| Crystal | Symmetry | Functional | Result |
|---|---|---|---|
| ZnIrHf | Cmcm | DFT-r2SCAN | field gradient's asymmetry (Hf) 0.55; highest NQR line (Hf) 262 MHz; field gradient Vzz (Ir) -1.48 ×10²¹ V/m²; field gradient's asymmetry (Ir) 0.48 |
| Ir2FeSi | P4/mmm | DFT-r2SCAN | field gradient Vzz (Ir) 6.99 ×10²¹ V/m²; field gradient's asymmetry (Ir) 0.00; quadrupole coupling size (Ir) 138 MHz; highest NQR line (Ir) 69.0 MHz |